DFT results

Q: What does PBEsol on HSE06 geometries give for substitutional Zn neighboring substitutional Ge in diamond cubic Si in #227 (charge -1, spin 1/2, about Cs symmetry, nucleus: Ge with 3 Si at 2.38 to 2.39 Å and 1 Zn at 2.55 Å, part of the defect and with the most spin) (remark: sensitive to the k-mesh)?
A: The Voronoi spin population of the atom is 0.209 electrons.